Simulation summary

When cubic InOY3 (space group Pm-3m) is calculated with DFT (LDA), the V/N is 20 Å^3/atom.